DFT results

| formula | space group | case | method | remark | result |
|---|---|---|---|---|---|
| MnTe2 | Pa-3 | (001) surface, 6.7 Å film | DFT-PBE | doubtful | average nearest-neighbor distance 2.681 Å; minimum interatomic distance 2.663 Å |
| orthorhombic Ag2S (100) | Cmcm, no. 63 | thickness t = 9.2 Å | DFT-PBE | - | average nearest-neighbor distance 2.422 Å; slab thickness between the outermost nuclei 7.863 Å; minimum interatomic distance 2.376 Å |